Computed values

According to hybrid DFT (HSE06), a Ru_{Ga} center in zinc-blende gallium arsenide (net spin 0 μB at charge +1 and 1 μB at charge 0) has a (+1/0) CTL above the VBM of 0.60 eV and a (+1/0) CTL below the CBM of 0.75 eV. According to rev-vdW-DF2//r²SCAN+rVV10, (3-dimethylaminopropyl)dimethylindium adsorbed on amorphous InGaZnO4 with 6.9 OH per nm² (coverage 0.86 per nm², intact) (remark: not checked against measurements; partly dissociated, with a bond stretched by over 18%; one small patch, and a learned potential made the glass; the surface is metastable, as it has a lower form; a bond of the surface opens) has an adsorption energy, defined as E(adsorbate/surface) − E(surface) − E(free adsorbate) of -0.97 eV.